Relaxed structures from a DFT study of In on Si's site at the C core of the Lomer edge dislocation in SiC (F-43m)

They can include metastable forms and reference structures, such as a clean host or a free molecule. Learned potentials proposed many of the starting structures, and made any amorphous part.

The defect in the dipole's cell (C280InSi279, charge -1), relaxed in r2SCAN:
560
Lattice="15.3561 -15.482 -1.5404 15.3562 15.482 1.5401 0 0 12.3218" pbc="T T T"
Si 15.313 -13.821 0.001
C 13.922 -12.652 0
C 16.972 -12.726 0
Si 15.753 -9.396 0
Si 18.83 -9.444 0
Si 12.747 -9.312 0.001
Si 9.76 -9.181 0.005
C 20.434 -8.356 0
C 14.288 -8.258 0.002
C 17.32 -8.304 0.001
C 8.187 -8.195 0.001
C 11.3 -8.173 0.023
Si 6.648 -5.165 0
Si 9.727 -5.165 0
Si 12.739 -5.069 0.001
Si 15.734 -4.988 0.001
Si 18.822 -4.951 0
Si 21.967 -4.882 0
Si 25.12 -4.883 0
C 8.187 -4.177 0
C 5.176 -4.058 0
C 11.198 -4.058 0
C 14.168 -3.902 0.001
C 17.218 -3.861 0
C 20.34 -3.796 0
C 26.747 -3.796 0
C 23.544 -3.699 0
Si 7.037 -1.04 0
Si 9.337 -1.04 0
Si 4.176 -0.678 0
Si 12.199 -0.678 0
Si 1.122 -0.583 0
Si 15.253 -0.583 0
Si 18.359 -0.515 0
Si 28.728 -0.515 0
Si 21.557 -0.359 0
Si 25.531 -0.359 0
C 15.066 -14.907 1.541
Si 14.07 -11.563 1.539
Si 17.121 -11.633 1.54
C 18.76 -10.562 1.54
C 15.665 -10.489 1.54
C 12.678 -10.372 1.541
Si 8.187 -7.184 1.538
Si 14.291 -7.192 1.542
Si 17.327 -7.193 1.541
Si 20.436 -7.206 1.54
Si 23.543 -7.211 1.54
C 6.638 -6.171 1.543
C 9.736 -6.171 1.543
C 12.79 -6.102 1.549
C 15.793 -6.08 1.542
C 18.869 -6.078 1.54
C 21.989 -6.04 1.54
Si 8.187 -3.175 1.539
Si 5.249 -3.016 1.54
Si 11.125 -3.016 1.54
Si 14.044 -2.819 1.541
Si 17.099 -2.759 1.54
Si 20.258 -2.669 1.539
Si 26.829 -2.669 1.539
Si 23.544 -2.54 1.54
C 6.771 -2.048 1.54
C 9.604 -2.048 1.54
C 3.928 -1.758 1.54
C 12.446 -1.758 1.54
C 15.467 -1.669 1.541
C 18.561 -1.614 1.54
C 28.526 -1.614 1.54
C 21.772 -1.488 1.539
C 25.315 -1.488 1.539
Si 6.233 1.434 1.54
Si 10.141 1.433 1.54
Si 3.047 1.596 1.541
Si 13.328 1.596 1.541
Si 16.418 1.661 1.541
Si 19.442 1.761 1.54
Si 27.646 1.761 1.54
C 8.187 2.407 1.54
C 4.781 2.654 1.54
C 11.594 2.654 1.54
C 14.759 2.756 1.54
C 17.809 2.83 1.54
C 20.699 3.05 1.54
C 26.388 3.05 1.54
Si 6.623 5.943 1.54
Si 9.752 5.943 1.54
Si 12.9 6.038 1.541
Si 15.978 6.086 1.54
Si 18.984 6.17 1.541
Si 21.971 6.3 1.545
C 8.187 7.107 1.541
C 11.296 7.126 1.541
C 14.411 7.178 1.541
C 17.442 7.224 1.543
Si 18.991 10.413 1.542
Si 12.909 10.531 1.541
Si 15.996 10.494 1.541
C 14.513 11.621 1.541
C 17.562 11.58 1.541
Si 11.286 -7.169 1.551
Si 22.25 2.06 1.576
Si 24.837 2.06 1.576
C 20.431 7.309 1.563
C 23.544 3.221 1.74
Si 15.308 -13.82 3.081
C 13.913 -12.652 3.08
C 16.967 -12.725 3.081
Si 15.745 -9.398 3.08
Si 18.826 -9.444 3.08
Si 12.735 -9.318 3.08
Si 9.732 -9.199 3.081
C 20.432 -8.357 3.08
C 14.277 -8.263 3.081
C 17.314 -8.306 3.08
C 8.187 -8.187 3.083
C 11.275 -8.197 3.084
Si 6.649 -5.158 3.081
Si 9.726 -5.158 3.081
Si 12.741 -5.062 3.084
Si 15.734 -4.987 3.081
Si 18.821 -4.951 3.08
Si 21.966 -4.884 3.08
Si 25.121 -4.884 3.08
C 8.187 -4.171 3.082
C 5.176 -4.054 3.082
C 11.198 -4.054 3.082
C 14.17 -3.899 3.083
C 17.217 -3.861 3.081
C 20.339 -3.797 3.08
C 26.748 -3.797 3.08
C 23.544 -3.701 3.08
Si 7.037 -1.039 3.08
Si 9.337 -1.039 3.08
Si 4.175 -0.677 3.081
Si 12.199 -0.677 3.081
Si 1.122 -0.582 3.081
Si 15.253 -0.582 3.081
Si 18.358 -0.517 3.081
Si 28.729 -0.517 3.081
Si 21.55 -0.388 3.092
Si 25.537 -0.388 3.092
C 5.896 0.377 3.08
C 10.478 0.377 3.08
C 2.798 0.515 3.081
C 13.577 0.514 3.081
C 16.665 0.575 3.081
C 19.76 0.668 3.082
C 27.327 0.669 3.081
C 22.724 1.017 3.112
C 24.363 1.017 3.112
Si 8.187 3.575 3.081
Si 4.906 3.76 3.081
Si 11.468 3.759 3.081
Si 14.609 3.849 3.08
Si 17.661 3.919 3.079
Si 20.616 4.102 3.078
Si 26.471 4.102 3.078
Si 23.544 4.292 3.13
C 6.596 4.78 3.081
C 9.778 4.78 3.081
C 12.97 4.92 3.081
C 16.066 4.993 3.08
C 19.053 5.11 3.081
C 22.01 5.282 3.085
C 25.077 5.282 3.085
Si 11.295 8.276 3.081
Si 14.404 8.288 3.081
Si 17.44 8.29 3.082
Si 20.445 8.313 3.091
C 9.742 9.442 3.081
C 12.862 9.404 3.081
C 15.938 9.402 3.082
C 18.94 9.38 3.089
Si 14.632 12.723 3.081
Si 17.687 12.663 3.081
C 16.264 13.813 3.081
C 15.064 -14.906 4.621
Si 14.068 -11.565 4.621
Si 17.119 -11.633 4.621
C 18.759 -10.562 4.621
C 15.662 -10.49 4.621
C 12.674 -10.374 4.621
Si 8.187 -7.178 4.621
Si 11.275 -7.18 4.621
Si 14.287 -7.194 4.621
Si 17.324 -7.195 4.62
Si 20.434 -7.207 4.62
Si 23.543 -7.212 4.62
C 6.639 -6.169 4.621
C 9.735 -6.169 4.621
C 12.782 -6.11 4.621
C 15.789 -6.082 4.621
C 18.866 -6.08 4.62
C 21.988 -6.042 4.62
Si 8.187 -3.171 4.621
Si 5.25 -3.014 4.621
Si 11.125 -3.014 4.621
Si 14.045 -2.816 4.621
Si 17.098 -2.759 4.621
Si 20.255 -2.678 4.624
Si 26.832 -2.678 4.624
Si 23.544 -2.549 4.623
C 6.771 -2.045 4.621
C 9.604 -2.045 4.621
C 3.928 -1.756 4.621
C 12.447 -1.756 4.621
C 15.468 -1.667 4.621
C 18.561 -1.615 4.621
C 28.526 -1.616 4.621
C 21.766 -1.505 4.628
C 25.321 -1.505 4.628
Si 6.232 1.434 4.621
Si 10.142 1.434 4.621
Si 3.044 1.597 4.621
Si 13.33 1.597 4.621
Si 16.422 1.662 4.621
Si 19.445 1.756 4.62
Si 27.643 1.757 4.62
Si 22.26 2.075 4.625
Si 24.827 2.075 4.625
C 8.187 2.408 4.621
C 4.778 2.654 4.621
C 11.596 2.654 4.621
C 14.764 2.756 4.621
C 17.818 2.829 4.621
C 20.706 3.045 4.62
C 26.381 3.045 4.62
Si 6.621 5.943 4.621
Si 9.753 5.943 4.621
Si 12.904 6.037 4.621
Si 15.986 6.084 4.62
Si 18.996 6.164 4.62
Si 21.999 6.283 4.621
C 8.187 7.107 4.621
C 11.299 7.125 4.621
C 14.417 7.176 4.621
C 17.453 7.219 4.621
C 20.456 7.285 4.625
Si 18.99 10.42 4.625
Si 12.91 10.531 4.62
Si 15.997 10.495 4.622
C 14.513 11.622 4.621
C 17.561 11.583 4.623
C 23.544 3.317 4.652
Si 15.308 -13.82 6.161
C 13.913 -12.652 6.161
C 16.967 -12.725 6.161
Si 15.745 -9.397 6.161
Si 18.826 -9.444 6.161
Si 12.735 -9.318 6.162
Si 9.732 -9.199 6.161
C 20.432 -8.356 6.161
C 14.277 -8.263 6.161
C 17.314 -8.306 6.161
C 8.187 -8.187 6.159
C 11.275 -8.197 6.157
Si 6.649 -5.158 6.161
Si 9.726 -5.158 6.161
Si 12.74 -5.063 6.158
Si 15.733 -4.988 6.16
Si 18.819 -4.955 6.161
Si 21.965 -4.887 6.161
Si 25.122 -4.887 6.161
C 8.187 -4.171 6.16
C 5.176 -4.054 6.16
C 11.198 -4.054 6.16
C 14.169 -3.899 6.159
C 17.217 -3.862 6.161
C 20.335 -3.805 6.161
C 26.752 -3.805 6.161
C 23.544 -3.707 6.161
Si 7.037 -1.039 6.162
Si 9.337 -1.039 6.162
Si 4.175 -0.677 6.162
Si 12.2 -0.677 6.161
Si 1.121 -0.582 6.162
Si 15.254 -0.582 6.161
Si 18.359 -0.517 6.161
Si 28.728 -0.517 6.161
Si 21.552 -0.377 6.161
Si 25.535 -0.377 6.161
C 5.896 0.377 6.162
C 10.479 0.377 6.162
C 2.796 0.515 6.162
C 13.578 0.515 6.161
C 16.667 0.576 6.161
C 19.763 0.669 6.161
C 27.324 0.669 6.161
C 22.724 1.053 6.161
C 24.363 1.052 6.161
Si 8.187 3.575 6.161
Si 4.905 3.76 6.161
Si 11.469 3.759 6.161
Si 14.611 3.849 6.161
Si 17.663 3.917 6.161
Si 20.616 4.099 6.161
Si 26.471 4.099 6.161
Si 23.544 4.29 6.161
C 6.596 4.78 6.161
C 9.779 4.78 6.161
C 12.972 4.919 6.161
C 16.068 4.992 6.161
C 19.056 5.108 6.161
C 22.012 5.278 6.161
C 25.075 5.278 6.161
Si 11.297 8.275 6.161
Si 14.407 8.287 6.161
Si 17.444 8.288 6.161
Si 20.456 8.302 6.161
C 9.743 9.44 6.16
C 12.865 9.402 6.16
C 15.942 9.4 6.161
C 18.949 9.372 6.161
Si 14.632 12.723 6.161
Si 17.686 12.666 6.161
C 16.263 13.815 6.162
C 15.066 -14.907 7.701
Si 14.07 -11.563 7.702
Si 17.121 -11.632 7.702
C 18.76 -10.562 7.701
C 15.665 -10.489 7.702
C 12.678 -10.372 7.701
Si 8.187 -7.184 7.704
Si 11.286 -7.169 7.691
Si 14.291 -7.192 7.7
Si 17.326 -7.194 7.701
Si 20.435 -7.207 7.702
Si 23.543 -7.211 7.702
C 6.638 -6.171 7.698
C 9.736 -6.171 7.698
C 12.79 -6.102 7.693
C 15.792 -6.08 7.7
C 18.868 -6.079 7.702
C 21.988 -6.042 7.702
Si 8.187 -3.175 7.703
Si 5.25 -3.016 7.702
Si 11.125 -3.016 7.702
Si 14.043 -2.82 7.701
Si 17.098 -2.76 7.701
Si 20.255 -2.678 7.698
Si 26.833 -2.678 7.698
Si 23.544 -2.549 7.699
C 6.771 -2.048 7.702
C 9.604 -2.048 7.702
C 3.928 -1.758 7.701
C 12.446 -1.758 7.701
C 15.467 -1.669 7.701
C 18.56 -1.616 7.701
C 28.527 -1.616 7.701
C 21.766 -1.505 7.694
C 25.321 -1.505 7.694
Si 6.232 1.434 7.702
Si 10.143 1.434 7.702
Si 3.044 1.597 7.702
Si 13.33 1.597 7.702
Si 16.422 1.662 7.702
Si 19.445 1.756 7.702
Si 27.643 1.757 7.702
Si 22.26 2.075 7.697
Si 24.827 2.075 7.697
C 8.187 2.408 7.701
C 4.778 2.654 7.702
C 11.596 2.654 7.702
C 14.764 2.757 7.702
C 17.818 2.83 7.702
C 20.706 3.045 7.702
C 26.382 3.045 7.702
C 23.544 3.317 7.67
Si 6.621 5.943 7.701
Si 9.753 5.943 7.701
Si 12.904 6.037 7.701
Si 15.986 6.084 7.702
Si 18.996 6.164 7.702
Si 21.999 6.283 7.701
C 8.187 7.107 7.701
C 11.299 7.126 7.701
C 14.417 7.176 7.701
C 17.453 7.219 7.701
C 20.456 7.285 7.697
Si 18.99 10.419 7.698
Si 12.912 10.527 7.701
Si 15.998 10.494 7.701
C 14.514 11.62 7.701
C 17.561 11.583 7.699
Si 15.313 -13.821 9.241
C 13.922 -12.652 9.242
C 16.972 -12.726 9.241
Si 15.753 -9.396 9.242
Si 18.83 -9.444 9.242
Si 12.747 -9.312 9.241
Si 9.76 -9.181 9.237
C 20.434 -8.356 9.242
C 14.288 -8.258 9.239
C 17.319 -8.304 9.241
C 8.187 -8.195 9.241
C 11.3 -8.173 9.219
Si 6.648 -5.165 9.242
Si 9.727 -5.165 9.242
Si 12.739 -5.069 9.24
Si 15.734 -4.988 9.241
Si 18.822 -4.951 9.242
Si 21.966 -4.884 9.242
Si 25.121 -4.884 9.242
C 8.187 -4.177 9.242
C 5.176 -4.058 9.242
C 11.198 -4.058 9.241
C 14.168 -3.902 9.241
C 17.217 -3.861 9.241
C 20.339 -3.797 9.242
C 26.748 -3.797 9.242
C 23.544 -3.7 9.242
Si 7.037 -1.04 9.242
Si 9.337 -1.04 9.242
Si 4.175 -0.678 9.242
Si 12.199 -0.678 9.242
Si 1.122 -0.583 9.241
Si 15.252 -0.583 9.241
Si 18.358 -0.517 9.241
Si 28.73 -0.517 9.241
Si 21.55 -0.388 9.23
Si 25.537 -0.388 9.23
C 5.896 0.376 9.242
C 10.478 0.376 9.242
C 2.798 0.514 9.242
C 13.576 0.514 9.241
C 16.664 0.575 9.241
C 19.76 0.668 9.241
C 27.327 0.668 9.24
C 22.724 1.017 9.21
C 24.363 1.017 9.21
Si 8.187 3.575 9.242
Si 4.906 3.76 9.242
Si 11.468 3.76 9.242
Si 14.609 3.849 9.242
Si 17.661 3.919 9.243
Si 20.616 4.102 9.244
Si 26.471 4.102 9.244
Si 23.544 4.292 9.193
C 6.596 4.781 9.242
C 9.778 4.781 9.242
C 12.97 4.92 9.242
C 16.065 4.993 9.242
C 19.053 5.11 9.241
C 22.01 5.282 9.237
C 25.077 5.282 9.237
Si 11.296 8.275 9.242
Si 14.405 8.288 9.242
Si 17.44 8.29 9.24
Si 20.445 8.313 9.231
C 9.742 9.44 9.242
C 12.863 9.403 9.242
C 15.938 9.402 9.24
C 18.941 9.38 9.233
Si 14.633 12.722 9.241
Si 17.687 12.662 9.241
C 16.264 13.813 9.241
C 23.544 3.221 10.582
Si 22.25 2.06 10.746
Si 24.837 2.06 10.746
C 15.066 -14.906 10.782
Si 14.099 -11.563 10.782
Si 17.133 -11.632 10.782
C 18.768 -10.562 10.782
C 15.686 -10.488 10.782
C 12.73 -10.37 10.782
Si 8.187 -7.19 10.782
Si 11.282 -7.184 10.782
Si 14.292 -7.193 10.782
Si 17.328 -7.193 10.782
Si 20.436 -7.206 10.782
Si 23.543 -7.211 10.782
C 6.638 -6.178 10.782
C 9.737 -6.178 10.782
C 12.787 -6.11 10.782
C 15.793 -6.08 10.782
C 18.869 -6.077 10.782
C 21.989 -6.04 10.782
Si 8.187 -3.176 10.782
Si 5.249 -3.018 10.782
Si 11.125 -3.018 10.782
Si 14.044 -2.82 10.782
Si 17.099 -2.759 10.782
Si 20.258 -2.67 10.783
Si 26.829 -2.67 10.783
Si 23.544 -2.541 10.782
C 6.771 -2.049 10.782
C 9.604 -2.049 10.782
C 3.928 -1.759 10.782
C 12.446 -1.758 10.782
C 15.466 -1.67 10.782
C 18.561 -1.614 10.782
C 28.526 -1.614 10.782
C 21.772 -1.488 10.783
C 25.315 -1.488 10.783
Si 6.233 1.434 10.782
Si 10.141 1.433 10.782
Si 3.047 1.596 10.782
Si 13.328 1.596 10.781
Si 16.418 1.661 10.781
Si 19.442 1.761 10.782
Si 27.646 1.761 10.782
C 8.187 2.407 10.782
C 4.781 2.654 10.782
C 11.594 2.654 10.782
C 14.759 2.756 10.782
C 17.809 2.83 10.782
C 20.699 3.05 10.782
C 26.388 3.05 10.782
Si 6.623 5.943 10.782
Si 9.752 5.943 10.782
Si 12.9 6.038 10.782
Si 15.978 6.086 10.782
Si 18.984 6.17 10.781
Si 21.971 6.3 10.777
C 8.187 7.107 10.782
C 11.297 7.126 10.782
C 14.411 7.177 10.782
C 17.442 7.224 10.78
C 20.431 7.309 10.759
Si 18.991 10.413 10.781
Si 12.909 10.531 10.782
Si 15.996 10.494 10.782
C 14.513 11.621 10.782
C 17.562 11.58 10.781
C 5.897 0.376 12.322
C 10.478 0.376 12.322
C 2.798 0.514 12.322
C 13.576 0.514 12.322
C 16.664 0.575 12.322
C 19.761 0.672 12.322
C 27.326 0.672 12.322
C 22.727 1.078 12.322
C 24.36 1.078 12.322
Si 8.187 3.575 12.322
Si 4.91 3.76 12.322
Si 11.464 3.759 12.322
Si 14.597 3.849 12.322
Si 17.632 3.919 12.322
Si 20.567 4.118 12.322
Si 26.52 4.119 12.322
In 23.544 4.294 12.322
C 6.598 4.78 12.322
C 9.776 4.78 12.322
C 12.962 4.92 12.322
C 16.044 4.994 12.322
C 19.001 5.112 12.322
C 21.807 5.401 12.322
C 25.28 5.401 12.322
Si 11.295 8.276 12.322
Si 14.403 8.288 12.322
Si 17.439 8.289 12.322
Si 20.449 8.298 12.322
C 9.742 9.442 12.322
C 12.861 9.404 12.323
C 15.937 9.402 12.322
C 18.944 9.372 12.322
Si 14.632 12.723 12.322
Si 17.687 12.662 12.322
C 16.264 13.812 12.322
